Task: estimate the r²SCAN result for rutile GeO2 (P42/mnm) with Mo on 2.08% of the Ge sites (7.5×10²⁰ cm⁻³) (periodic array of neutral dopants, at the undoped r2SCAN lattice, no spin-orbit coupling) (remark: not checked against measurements).
Answer: mean energy of the second-lowest minority-spin Mo d level in the conduction band (above the valence band edge) 4.16 eV, bottom of the second-lowest minority-spin Mo d level in the conduction band (above the valence band edge) 4.05 eV, top of the second-lowest minority-spin Mo d level in the conduction band (above the valence band edge) 4.27 eV, filling of the second-lowest minority-spin Mo d level in the conduction band 0.0 % and share on Mo of the second-lowest minority-spin Mo d level in the conduction band 61 %